1. γ-Zn<sub>3</sub>(PO<sub>4</sub>)<sub>2</sub> (P2<sub>1</sub>/c): DFT-r2SCAN mean phonon frequency ⟨ω⟩ for Zn atoms 174 cm⁻¹, mean phonon frequency ⟨ω⟩ for P atoms 642 cm⁻¹, mean phonon frequency ⟨ω⟩ for O atoms 512 cm⁻¹
2. Cs<sub>2</sub>NaFeF<sub>6</sub> (Fm-3m): r²SCAN+U mean phonon frequency ⟨ω⟩ for Cs atoms 78 cm⁻¹, mean phonon frequency ⟨ω⟩ for Na atoms 160 cm⁻¹, mean phonon frequency ⟨ω⟩ for Fe atoms 273 cm⁻¹, mean phonon frequency ⟨ω⟩ for F atoms 252 cm⁻¹
3. ZnPtSbO<sub>6</sub> (P-31c): DFT-r2SCAN ⟨ω<sub>ph</sub>⟩ 371 cm⁻¹, T<sub>D</sub> derived from the average phonon frequency 712 K, largest frequency gap in the phonon band structure 102 cm⁻¹, zero-point energy correction 69.0 meV atom⁻¹, heat capacity per unit mass at constant volume and 298 K 0.351 J g⁻¹ K⁻¹
4. FeTa<sub>2</sub>O<sub>6</sub> (P4<sub>2</sub>/mnm): r²SCAN+U mean phonon frequency ⟨ω⟩ for Fe atoms 192 cm⁻¹, mean phonon frequency ⟨ω⟩ for Ta atoms 167 cm⁻¹, mean phonon frequency ⟨ω⟩ for O atoms 450 cm⁻¹
5. CoPdP (P4/nmm): DFT-r2SCAN mean phonon frequency ⟨ω⟩ for Co atoms 249 cm⁻¹, mean phonon frequency ⟨ω⟩ for Pd atoms 115 cm⁻¹, mean phonon frequency ⟨ω⟩ for P atoms 332 cm⁻¹
6. Ba<sub>2</sub>NBr (R-3m): r²SCAN+rVV10 mean phonon frequency ⟨ω⟩ for Ba atoms 89 cm⁻¹, mean phonon frequency ⟨ω⟩ for N atoms 233 cm⁻¹, mean phonon frequency ⟨ω⟩ for Br atoms 88 cm⁻¹
7. CsLi2(OH)3 (P21/m): DFT-r2SCAN mean phonon frequency ⟨ω⟩ for Cs atoms 66 cm⁻¹, mean phonon frequency ⟨ω⟩ for Li atoms 424 cm⁻¹, mean phonon frequency ⟨ω⟩ for O atoms 313 cm⁻¹, mean phonon frequency ⟨ω⟩ for H atoms 1628 cm⁻¹
8. Gd<sub>5</sub>Ru<sub>2</sub>O<sub>12</sub> (C2/m): DFT-r2SCAN mean phonon frequency ⟨ω⟩ for Gd atoms 138 cm⁻¹, mean phonon frequency ⟨ω⟩ for Ru atoms 262 cm⁻¹, mean phonon frequency ⟨ω⟩ for O atoms 418 cm⁻¹
9. AlSnSbO6 (P-31c): DFT-r2SCAN mean phonon frequency ⟨ω⟩ for Al atoms 424 cm⁻¹, mean phonon frequency ⟨ω⟩ for Sn atoms 204 cm⁻¹, mean phonon frequency ⟨ω⟩ for Sb atoms 252 cm⁻¹, mean phonon frequency ⟨ω⟩ for O atoms 502 cm⁻¹
10. HfFeRhAl (F-43m): DFT-r2SCAN mean phonon frequency ⟨ω⟩ for Hf atoms 145 cm⁻¹, mean phonon frequency ⟨ω⟩ for Fe atoms 221 cm⁻¹, mean phonon frequency ⟨ω⟩ for Rh atoms 183 cm⁻¹, mean phonon frequency ⟨ω⟩ for Al atoms 291 cm⁻¹
11. BaGa2As2 (P21/c): r²SCAN+rVV10 mean phonon frequency ⟨ω⟩ for Ba atoms 79 cm⁻¹, mean phonon frequency ⟨ω⟩ for Ga atoms 159 cm⁻¹, mean phonon frequency ⟨ω⟩ for As atoms 153 cm⁻¹
12. LaHBr<sub>2</sub> (P6<sub>3</sub>/mmc): r²SCAN+rVV10 mean phonon frequency ⟨ω⟩ for La atoms 126 cm⁻¹, mean phonon frequency ⟨ω⟩ for H atoms 947 cm⁻¹, mean phonon frequency ⟨ω⟩ for Br atoms 108 cm⁻¹
13. MgZnS2 (P3m1): DFT-r2SCAN mean phonon frequency ⟨ω⟩ for Mg atoms 272 cm⁻¹, mean phonon frequency ⟨ω⟩ for Zn atoms 141 cm⁻¹, mean phonon frequency ⟨ω⟩ for S atoms 254 cm⁻¹
14. CsAs<sub>4</sub>O<sub>6</sub>I (P6/mmm): r²SCAN+rVV10 mean phonon frequency ⟨ω⟩ for Cs atoms 64 cm⁻¹, mean phonon frequency ⟨ω⟩ for As atoms 224 cm⁻¹, mean phonon frequency ⟨ω⟩ for O atoms 442 cm⁻¹, mean phonon frequency ⟨ω⟩ for I atoms 64 cm⁻¹
15. durangite (NaAl(AsO<sub>4</sub>)F): DFT-r2SCAN mean phonon frequency ⟨ω⟩ for Na atoms 198 cm⁻¹, mean phonon frequency ⟨ω⟩ for Al atoms 422 cm⁻¹, mean phonon frequency ⟨ω⟩ for As atoms 346 cm⁻¹, mean phonon frequency ⟨ω⟩ for O atoms 494 cm⁻¹, mean phonon frequency ⟨ω⟩ for F atoms 362 cm⁻¹
16. In(TeO<sub>3</sub>)Cl (P2<sub>1</sub>/c): r²SCAN+rVV10 mean phonon frequency ⟨ω⟩ for In atoms 157 cm⁻¹, mean phonon frequency ⟨ω⟩ for Te atoms 186 cm⁻¹, mean phonon frequency ⟨ω⟩ for Cl atoms 171 cm⁻¹, mean phonon frequency ⟨ω⟩ for O atoms 427 cm⁻¹
17. Mg<sub>2</sub>GaPN<sub>4</sub> (Pmn2<sub>1</sub>): DFT-r2SCAN mean phonon frequency ⟨ω⟩ for Mg atoms 350 cm⁻¹, mean phonon frequency ⟨ω⟩ for Ga atoms 231 cm⁻¹, mean phonon frequency ⟨ω⟩ for P atoms 557 cm⁻¹, mean phonon frequency ⟨ω⟩ for N atoms 610 cm⁻¹
18. BiIn<sub>2</sub>RuO<sub>8</sub> (Cmmm): DFT-r2SCAN mean phonon frequency ⟨ω⟩ for Bi atoms 141 cm⁻¹, mean phonon frequency ⟨ω⟩ for In atoms 169 cm⁻¹, mean phonon frequency ⟨ω⟩ for Ru atoms 273 cm⁻¹, mean phonon frequency ⟨ω⟩ for O atoms 420 cm⁻¹
19. Ru(TeO<sub>3</sub>)<sub>2</sub> (P2<sub>1</sub>/c): DFT-r2SCAN mean phonon frequency ⟨ω⟩ for Ru atoms 262 cm⁻¹, mean phonon frequency ⟨ω⟩ for Te atoms 167 cm⁻¹, mean phonon frequency ⟨ω⟩ for O atoms 441 cm⁻¹
20. CdS (Pmmn): r²SCAN+rVV10 mean phonon frequency ⟨ω⟩ for Cd atoms 98 cm⁻¹, mean phonon frequency ⟨ω⟩ for S atoms 240 cm⁻¹
21. In2Ir2O7 (Fd-3m): DFT-r2SCAN ⟨ω<sub>ph</sub>⟩ 340 cm⁻¹, T<sub>D</sub> derived from the average phonon frequency 653 K, largest frequency gap in the phonon band structure 125 cm⁻¹, zero-point energy correction 63.3 meV atom⁻¹, heat capacity per unit mass at constant volume and 298 K 0.294 J g⁻¹ K⁻¹
22. zircon-type NdVO<sub>4</sub>: DFT-r2SCAN mean phonon frequency ⟨ω⟩ for Nd atoms 142 cm⁻¹, mean phonon frequency ⟨ω⟩ for V atoms 430 cm⁻¹, mean phonon frequency ⟨ω⟩ for O atoms 425 cm⁻¹
23. SrPd3O4 (Pm-3n): DFT-r2SCAN mean phonon frequency ⟨ω⟩ for Sr atoms 166 cm⁻¹, mean phonon frequency ⟨ω⟩ for Pd atoms 191 cm⁻¹, mean phonon frequency ⟨ω⟩ for O atoms 444 cm⁻¹
24. gamma-Na<sub>2</sub>MoO<sub>4</sub>: DFT-r2SCAN mean phonon frequency ⟨ω⟩ for Na atoms 165 cm⁻¹, mean phonon frequency ⟨ω⟩ for Mo atoms 288 cm⁻¹, mean phonon frequency ⟨ω⟩ for O atoms 418 cm⁻¹